Cs₂HgSnTe₄ (I4̄2m), (100) face, 4.5 Å thick film by HISS => calculated minimum direct band gap 2.486 eV
Sc₄CNSe₂ (P2/m), neutral carbon vacancy defect (VC), calculated in a cell of 32 atoms by r2SCAN+SOC => DOS near EF (about ±0.4 eV) 0.339 states/eV per atom
Mg2SiO4 (P-3m1), Mn substituting for Si, 1 in 6 by PBEsol (remark: doubtful) => calculated largest gap near EF 1.062 eV; vs experiment: undoped Mg2SiO4 (forsterite, Pnma): band gap = 8.7 eV (300 K, normal-incidence specular reflectance)
LaCuO₃ (Pbcm), (010) face, 6.3 Å thick film by HSE06+BSE (remark: doubtful) => binding energy of the lowest zero-momentum exciton 1.469 eV, spectral position of the lowest-energy bright exciton 1.329 eV
Mg₂SnGe₃O₆ (Cm) by PBEsol => median optical excitation energy 5.011 eV
Cu₂ZnIn₂Se₅ (Cm) by r2SCAN => volume 24.2 A^3/atom
Co7Ge (Pmm2) by SOGGA => DOS near EF (about ±0.4 eV) 1.136 states/eV per atom, spin polarization P close to the Fermi level -57.63 %, maximum atom-resolved spin moment 1.660 Bohr magnetons
ZrTeS₄ (P2/m), isolated sheet, layer count 3 by LDA (remark: doubtful) => electron effective mass m* 0.39 m_e
CaScSe₂ (R3̄m), (112̄0) face, 7.9 Å thick film by mBEEF => DOS near EF (about ±0.2 eV) 0.631 states/eV per atom
MoAl₅ (R3̄c) by BEEF-vdW => DOS near EF (about ±0.4 eV) 0.273 states/eV per atom
Co₃Ni₂ (R3̄m), (112̄0) face, 4.9 Å thick film by r2SCAN => net spin moment 1.45 Bohr magnetons per atom
KGeH3 (P21/m) by HSE06 => minimum interatomic distance 1.600 Å
chalcopyrite copper gallium sulfide (I4̄2d), iodine on the sulfur site (IS), substituted fraction x = 1/16 by LDA (remark: doubtful: it includes the strain energy of another functional's geometry) => energy of substitution 2.25 eV
MgZn3Se4 (P-43m), neutral Se vacancy, 32-atom cell, from the pure elements by PET-OMat-S (machine-learned potential) => E_form 3.51 eV
Cs₄RuO₄ (I4/m) by MACE-MPA-0 (machine-learned potential) (remark: not the ground state) => volume 25.3 A^3/atom
BaMg2AgIn (I4mm) by r2SCAN+D3(BJ) => DOS near EF (about ±0.4 eV) 0.685 states/eV per atom